Computed values

With PBE, we obtain for B33 HfNi(001) surface (10.2 Å thick film) a calculated band-gap energy of 0.00 eV. Calculations on InGa2PAs2(100) surface (space group I-4m2, no. 119) (4.0 Å thick film) with HSE06@PBE yield a calculated band-gap energy of 1.87 eV.